| crystal | space group | system | theory | remark | formation energy [eV per atom] |
|---|---|---|---|---|---|
| tetragonal AgYTe2 | No. 113 | - | PBEsol | - | -0.91 |
| cubic In3MgCo | No. 221 | - | r²SCAN | - | 0.14 |
| NbPd2 | I4/mmm | - | PBEsol | - | -0.40 |
| tetragonal Sn2MoNb5 | No. 115 | - | MACE-MPA-0 (machine-learned potential) | - | -0.19 |
| trigonal VMg2I6 | No. 162 | isolated sheet, 1 ML | rVV10 | - | -1.12 |
| CdZn2STeSe | I212121 | - | r²SCAN+SOC | doubtful: it includes the strain energy of another functional's geometry | -0.56 |
| monoclinic Ga3AlNi2Y2 | No. 8 | - | LDA | doubtful: it includes the strain energy of another functional's geometry | -0.70 |
| monoclinic TiHfSSe3 | No. 6 | - | LDA | doubtful: it includes the strain energy of another functional's geometry | -1.29 |
| tetragonal NiZnLaGe2 | No. 119 | - | vdW-DF2 | doubtful: it includes the strain energy of another functional's geometry | -0.40 |
| monoclinic NbSr2SbO7 | No. 8 | - | PBEsol | - | -2.61 |
| trigonal Y2CaTe3 | No. 164 | - | SevenNet-0 (machine-learned potential) | - | -1.46 |
| tetragonal Bi2SnGa2 | No. 139 | - | HSE06 | doubtful: it includes the strain energy of another functional's geometry | 0.16 |
| MgRh4In3 | I4/mmm | - | r²SCAN | - | -0.59 |
| AlTaNbW5 | Pm | - | HSE06 | - | -0.01 |
| orthorhombic InScLi2Te4 | No. 43 | - | MS0 | doubtful: it includes the strain energy of another functional's geometry | -0.88 |
| orthorhombic Al3PAsSb | No. 20 | - | MACE-MPA-0 (machine-learned potential) | - | -0.40 |